Computed values

crystal  space group  system  method  DFT-r2SCAN adsorption energy of atomic hydrogen [eV]
antiperovskite Ti3InC  Pm-3m  (100) surface  DFT (r2SCAN)  -0.901